GeC₃ (P4̄m2)
functional: MACE-MPA-0 (machine-learned potential)
remark: doubtful: the cell and its end members may not have kept one structure
enthalpy of mixing ΔH_mix with respect to pure Fd3̄m germanium and Fd3̄m carbon: 708.3 meV/atom